Calculated properties

* Sr3GeO6 (space group #111): HSE theoretical band gap 3.8 eV
* TcMnF6 (space group #102): HSE theoretical band gap 3.9 eV
* SnMg4BaAs2 (space group #166): HSE theoretical band gap 0.5 eV
* KRb3Se2 (space group #11): HSE theoretical band gap 2.9 eV
* MoLiF6 (space group #148): r²SCAN theoretical band gap 0.5 eV
* AgAsH4S4 (space group #5): HSE theoretical band gap 2.5 eV
* ZnAuY (space group #194): GGA-PBE theoretical band gap 0.0 eV
* calcite-type GaBO3 (space group R-3c): r2SCAN0 theoretical band gap 7.8 eV
* Rb2Te (space group P6222): r2SCAN+rVV10 theoretical band gap 1.3 eV [measured: Rb2Te (phase not stated): band gap = 3.3 eV]
* FeMg3H6 (space group #194): r²SCAN theoretical band gap 0.7 eV
* InAgI2 (space group #140): HSE theoretical band gap 1.3 eV
* LaRb3I3Br3 (space group #15): r2SCAN+rVV10 theoretical band gap 3.7 eV
* CsPbBi (space group Pc): HSE theoretical band gap 1.1 eV
* NaBa2Ag6 (space group P6/mmm): r²SCAN theoretical band gap 0.0 eV
* AlPt5Sb (space group #123): r²SCAN theoretical band gap 0.0 eV
* NiMn3Si4 (space group #146): r²SCAN theoretical band gap 0.0 eV
* zircon-type thorium germanate: GGA-PBE theoretical band gap 3.9 eV
* BaMg4SiAs2 (space group R-3m): HSE theoretical band gap 1.0 eV
* cubic AgK2SbCl6: HSE theoretical band gap 2.1 eV
* RbBr2Cl (space group #99): HSE theoretical band gap 2.7 eV
* LaNa3S3 (space group #221): HSE theoretical band gap 2.8 eV
* BaCdGe (space group Pnma): GGA-PBE theoretical band gap 0.0 eV
* BiBa2H (space group #129): HSE theoretical band gap 1.1 eV
* CaIn2P2 (space group P63/mmc): GW (G₀W₀@r2SCAN) theoretical band gap 1.3 eV
* KPO3 (space group R3m): r²SCAN theoretical band gap 5.6 eV
* chromium oxyhydroxide (CrO(OH)) (space group #31): HSE theoretical band gap 4.4 eV [measured: CrO(OH) (phase not stated): optical gap = 3.0 eV (n-type inner layer of passive film on Cr, pH 8.5 buffer, photocurrent spectroscopy)]
* 2H-barium manganite (space group #194): HSE theoretical band gap 4.0 eV
* Co3Li2 (space group #129): r²SCAN theoretical band gap 0.0 eV
* trigonal GST: HSE theoretical band gap 0.6 eV [measured: optical gap = 0.5 eV (hexagonal)]
* HfMgN2 (space group #166): HSE theoretical band gap 2.2 eV
* Y2MgCd (space group Fm-3m): r²SCAN theoretical band gap 0.0 eV
* NaLiPb2F6 (space group R3): HSE theoretical band gap 5.8 eV